According to PBEsol on HSE06 geometries, a C atom occupying an O lattice site next to interstitial K in alpha-quartz silicon dioxide (P3$_{2}$21) (charge 0, spin 1/2, about C1 symmetry, nucleus: C with 3 Si at 1.82 to 1.84 Å, part of the defect and with the most spin) has an isotropic ¹³C hyperfine coupling a of 50.6 MHz, an axial ¹³C hyperfine coupling b (A∥ = a + 2b) of 64.6 MHz and a net spin on the atom (in its Voronoi cell) of 0.770 electrons. At the r2SCAN+rVV10 level, a C atom (in C8H10O2Ru; bonded to 3 H and C; one of 2 alike) of the adsorbed product of the step Ru(dmbd)(CO)3 → Ru(dmbd)(CO)2* + CO (dmbd = 2,3-dimethylbutadiene) on monoclinic HfO$_{2}$(-111) hydroxylated to 2.3 bridged and 2.3 terminal OH groups/nm² (coverage 0.76 per nm²) (remark: the product may have lower forms) shows a bond length C-H of 1.09 Å, a bond length C-C of 1.50 Å and a height above the adsorbate-free surface's top heavy atom of 1.9 Å. At the RPBE//rev-vdW-DF2 level, bond scission in Ti(CH$_{3}$)Cl$_{3}$* to give TiCl$_{3}$* and CH$_{3}$* on Al-terminated Al$_{3}$Ti(110) with a pre-existing H adlayer of 17.1 atoms per nm² (1.4 nm² cell) (remark: the saddle has no imaginary mode on a rigid slab; the layer rearranges into a higher form than its reference, and a lower one may exist; the search may have missed a lower arrangement of the layer) shows an activation barrier from the adsorbed reactant of 0.51 eV. According to r2SCAN, an O atom (bonded to 3 Ga and 1 Zn; 3.63 Å from the defect) at an O vacancy (charge 0; the missing O was bonded to 3 Ga; nearest metals Ga at 1.5 Å, Ga at 1.6 Å, Ga at 2.2 Å, Ga at 3.1 Å and Zn at 3.5 Å) in amorphous ternary oxide containing gallium and zinc in a mole ratio of 5 to 1 (remark: not checked against measurements; a learned potential made the glass; with the core hole its sign may differ) has an initial-state O 1s binding-energy shift (relative to its element's mean in the defect-free film) of 0.49 eV and an initial-state O 1s binding-energy shift (relative to the same atom without the defect) of 0.06 eV. At the r2SCAN+rVV10 level, Ta_4/β-Si$_{3}$N$_{4}$(0001) (bare surface) (unreacted with the surface) (remark: this method missed its lab check; an atom lies within the surface; rests on an intact structure that is metastable against reacting with the surface; the surface is metastable, as it has a lower form) shows an energy of the heaped or upright form less the flat-lying form of -0.40 eV. According to r2SCAN, platinum dialuminide (PtAl$_{2}$) (Fm-3m) (fluorite-type structure, in compression along [111], other stresses relaxed) has a stiffness of the softest long-wavelength acoustic wave (at 4% compressive strain) of 23.7 GPa and a stiffness of the softest long-wavelength acoustic wave (at 6% compressive strain) of 7.4 GPa. At the transition-state theory on RPBE//r2SCAN+rVV10 level, the reaction O-H* + O-GaMe2* → (O)2GaMe* + CH4 (later ligand exchange; following O-H* + GaMe3 → O-GaMe2* + CH4; the grafted Ga is bonded to one O and one OH of the surface) on OH/H-terminated Si(100)-(2×1) (one of each per dimer, all OH on the same side of the dimer row) (1.18 nm² cell) (remark: r2SCAN+rVV10 missed its lab check on barriers) shows a log10 of the rate constant of crossing the barrier in s⁻¹ (100 °C) of -1.2, a log10 of the rate constant of crossing the barrier in s⁻¹ (200 °C) of 1.7, a log10 of the rate constant of crossing the barrier in s⁻¹ (300 °C) of 3.5 and a log10 of the rate constant of crossing the barrier in s⁻¹ (400 °C) of 4.9. At the ωB97M-V/SMD//B3LYP-D4 level, the SiF$_{3}$-CH$_{2}$OH cluster (modelling a low-k film, as deposited or after a plasma) undergoing Si-C bond cleavage by OH⁻ in water (3 further explicit waters, etchant at 1 mol/L, an alternative to the lowest path found, associative path) (remark: this method missed its lab check) shows a Gibbs energy barrier at 25 °C (largest rise from the reactants or any minimum reached first) of 142.2 kJ/mol. According to r2SCAN-D4/SMD//B3LYP-D4, aqueous acid attack by H$_{3}$O⁺ on cluster-modeled ZrO$_{2}$ (ZrF$_{3}$-OZr(OH)$_{3}$) with hydrolytic Zr-O bond rupture (3 further explicit waters, etchant at 1 mol/L, hydrolysis) (remark: this method missed its lab check; the metal has fewer neighbors than in many solids, so may react far more easily than its film; the metal may hold too few waters; ωB97M-V's barriers on metals are below measured ones; forms with a further bridge, which can be much lower, were left out) has a Gibbs energy barrier at 25 °C (largest rise from the reactants or any minimum reached first) of 56.4 kJ/mol and a log10 of the Eyring rate per bond in s⁻¹ (25 °C, 1 mol/L of etchant) of 2.9. At the HSE06 level, a Cl atom occupying an O lattice site next to a vacancy on the O sublattice in monoclinic zirconium dioxide (P2$_{1}$/c) (charge +2, spin 1/2, on the O site with 3 Zr at a mean 2.09 Å and the O site with 3 Zr at a mean 2.09 Å, about C1 symmetry, nucleus: Zr with 6 O at 2.03 to 2.29 Å and 1 Cl at 2.55 Å, 6.07 Å from the atom with the most spin) (remark: hardly checked against measurements for such a metal; the orbital term is left out, and may be large; the isotropic part lacks core polarization) shows an axial ⁹¹Zr hyperfine coupling b (A∥ = a + 2b) of -1.58 MHz. According to LC-ωPBE-D3(BJ)/SMD//B3LYP-D4, the oxidative attack of aqueous H$_{2}$O$_{2}$ on the Si–C bond of the Si(OSiH$_{3}$)$_{2}$(OH)-CH$_{3}$ cluster used to model a low-κ organosilicate (3 further explicit waters, etchant at 1 mol/L, multistep oxidation) (remark: this method missed its lab check) has a Gibbs energy of the reactant complex relative to the separated reactants (25 °C) of 27.6 kJ/mol, a Gibbs energy of the intermediate relative to the separated reactants (adduct, 25 °C) of 113.7 kJ/mol, a Gibbs energy of the second transition state relative to the separated reactants (C-O forms, Si-C breaks, O-O breaks and H transfer, 25 °C) of 199.8 kJ/mol and a Gibbs energy of the product complex relative to the separated reactants (25 °C) of -302.3 kJ/mol. At the PBEsol ΔSCF on r2SCAN+rVV10 geometries level, a C atom (bonded to 2 H, O and C) of intact adsorbed EtOH on bare α-Al2O3(1-102) (coverage 0.82 per nm²) shows a core-level C 1s binding energy (from the vacuum level of the adsorbate-free surface, calibrated to one measured line) of 292.31 eV. According to collision-limit rate theory on ωB97M-V//ωB97X-D3(BJ), the vapor-phase conversion of ScCl$_{3}$ and GeH$_{4}$ into ScHCl$_{2}$ and GeH$_{3}$Cl by exchange of ligands (remark: not checked against measurements; no saddle was found, and the real rate may be far lower) has a log10 of an upper bound on the rate constant in cm³ molecule⁻¹ s⁻¹ (100 °C, high-pressure limit) of -29.0, a log10 of an upper bound on the rate constant in cm³ molecule⁻¹ s⁻¹ (200 °C, high-pressure limit) of -24.5, a log10 of an upper bound on the rate constant in cm³ molecule⁻¹ s⁻¹ (300 °C, high-pressure limit) of -21.5 and a log10 of an upper bound on the rate constant in cm³ molecule⁻¹ s⁻¹ (400 °C, high-pressure limit) of -19.4. According to r2SCAN, an O atom (bonded to 2 In and 1 Ga at 1.83 to 2.15 Å) in a-InGaZnO (In:Ga:Zn = 1:3:2) (defect-free, quenched sample 6) (remark: such values missed their lab check; a learned potential made the glass) has a quadrupole coupling C_Q of ¹⁷O of 6.53 MHz and a field-gradient asymmetry η of 0.42. At the DD-PBE0 on HSE06 geometries level, a Si atom occupying an In lattice site next to a vacancy on the P sublattice in ZB indium(III) phosphide (charge +1, spin 1/2, about Cs symmetry, nucleus: P with 4 In at 2.55 to 2.57 Å, 6.27 Å from the atom with the most spin) shows a net spin on the atom (in its Voronoi cell) of 0.019 electrons. According to r2SCAN, substitutional La on the Cu site in amorphous Cu$_{50}$Zr$_{50}$ (mean over sites) (remark: not checked against measurements; a learned potential made the glass) has a substitution energy (against bulk La and bulk Cu) of 1.74 eV. According to RPBE on r2SCAN geometries, a Ga atom occupying a Ta lattice site in tantalum diboride (TaB$_{2}$) (P6/mmm) (remark: not checked against measurements) has a solution energy (against bulk Ga and bulk Ta) of 3.87 eV. According to LAK on r2SCAN geometries, a Ga atom (bonded to 4 O; 3.91 Å from the defect) at interstitial H (charge -1; as H on metal; nearest metals In at 1.8 Å, In at 2.0 Å, In at 2.1 Å, Ga at 3.2 Å and In at 3.5 Å) in amorphous In-Ga oxide (In:Ga = 2:1) (remark: such values missed their lab check; a learned potential made the glass; usually not the lowest form at this charge) has a quadrupole coupling C_Q of ⁷¹Ga of 24.2 MHz. According to rev-vdW-DF2//r2SCAN+rVV10, the removal of one surface atom as GaF3(g) on GaN(10-10) carrying 6.1 × 10¹⁴ HF cm⁻² on a termination of one OH per top Ga and one H per top N (0.99 nm² cell) (remark: not checked against measurements; a rebuilt layer, which a real surface needn't reach; an upper bound) has a removal energy (at the easiest site found, with any ligands taken from the surface) of 5.60 eV. According to RPBE//rev-vdW-DF2, CH$_{3}$CH(CH$_{3}$)OH adsorbed on the (0001) surface of Ru precovered with 3.1 Me-amd per nm² (1.59 nm² cell, Me-amd: N,N'-dimethylacetamidinate) (remark: the same calculation in rev-vdW-DF2 missed its lab check on clean surfaces; the clean surface's cell may differ in width; it binds differently on the clean surface) has a change in adsorption energy from the clean surface (positive if weaker) of 0.24 eV. At the HSE06-D3(BJ) on r2SCAN+rVV10 geometries level, a two-layer HfSSe on SnS$_{2}$ heterostructure in the AbC BaC stacking, with Se-Hf-S sequence from the bottom in the top layer (sites lettered from the bottom, anions in capitals, strained to a common lattice) (remark: not checked against measurements) shows an electrostatic potential step (vacuum above minus below) of 17.6 mV. At the HISS level, interstitial H near the interface of amorphous Al2O3 on ZnO(11-20) (5.5 Å into the ZnO from interface 1, bonded to 1 O at charge +1, bonded to 3 Zn at charge -1) (remark: one site in one model; the same calculation in HSE06 missed its lab check) shows an effective correlation energy U (charge 0) of -2.33 eV. According to r2SCAN, a Zn atom (bonded to 4 O; 3.60 Å from the defect) at an O vacancy (charge 0; the missing O was bonded to 2 Ga and 1 Zn; nearest metals Ga at 1.5 Å, Ga at 1.7 Å, Ga at 3.5 Å, Ga at 3.6 Å and Zn at 3.6 Å) in amorphous Ga-Zn oxide (Ga:Zn = 1:1) (remark: not checked against measurements; a learned potential made the glass; includes a lasting rearrangement of the glass; with the core hole its sign may differ) has an initial-state Zn 1s binding-energy shift (relative to its element's mean in the defect-free film) of -0.05 eV and an initial-state Zn 1s binding-energy shift (relative to the same atom without the defect) of 0.10 eV. At the r2SCAN+rVV10 level, Ge- and Ti-codoped o-Hf$_{0.5}$Zr$_{0.5}$O$_{2}$ (Pca2₁), Ge at 3.12% and Ti at 3.12% of the cation sublattice (stress-free, one quasi-random Hf15Zr15GeTiO64 cell, uniform polarization reversal through the tetragonal structure) shows a mean travel of the anions relative to the cations of 0.527 Å and an effective charge of an anion over its travel of -1.95 e.